compound, symmetry, case, theory, remark, result
C7H4Cl2O, P21, +1.5% biaxial strain in the (001) plane, r2SCAN+D4, -, electron effective mass 3.89 electron masses
tetragonal GeSe2, I-42d, at 6 gigapascals, DFT-PBEsol, -, electron effective mass 0.31 electron masses
monoclinic Ti6Si2BC, C2/m, -, PET-OMat-S (machine-learned potential), -, volume 13.9 Å³ per atom
L12-ordered Cu3Ag, -, -, HSE12s, -, calculated band gap 0.00 eV
monoclinic Sn3Cu4Au2, C2/m, -, PET-OMAD-S (machine-learned potential), without LO-TO splitting, highest zone-center phonon 230 cm⁻¹
rhombohedral Lu2GeSe, R-3m, -, r2SCAN+D3(BJ)-ATM, -, volume 23.0 Å³ per atom
SrLi2Pd, Cmcm, -, DFT (LDA), -, density of states within about 0.2 eV of the Fermi level 0.397 states/eV per atom
MoSi4C5, R3m, -0.5% biaxial strain in the (0001) plane, MACE-MPA-0 (machine-learned potential), -, "energy relative to the unstrained cell 0.750 meV/atom; mean in-plane stress, positive in tension -2.208 GPa"